First-principles data

formula & symmetry & theory & remark & total magnetic moment per atom [μB per atom] \\
\hline
HgCdTeSe & I212121 & r2SCAN+rVV10 & - & 0.00 \\
CoRh4Pd2 & R-3m & PBEsol & the magnetic order is undecided & 0.21 \\
Ni3Ge2 & Pnma & r2SCAN & - & 0.00 \\
beta-PbF2 & - & r2SCAN & - & 0.00 \\
AlRhBr2Cl4 & C2/c & r2SCAN+rVV10 & - & 0.00 \\
CsTa25Te6Se4 & P4 & r2SCAN+rVV10 & - & 0.00 \\
ScMn2 & Cmcm & r2SCAN & - & 0.02 \\
Ti4Ge2N3 & P63/mmc & r2SCAN & - & 0.00 \\